Compound  Case  Functional  Remark  σ_surf along the 5.01 Å cell vector (tension-positive convention) [N/m]  Surface stress f⊥ (perpendicular to the 5.01 Å cell edge, positive for tension) [N/m]  Surface shear stress magnitude along the 5.01 Å cell vector [N/m]
isolated slab with 6 metal-atom layers built from bulk ferroelectric Pca21 HfO2 in the (100) orientation  uncapped slab with 1×2 periodicity, polar axis ∥ c  r2SCAN+rVV10  not checked against measurements  1.31  1.12  5.84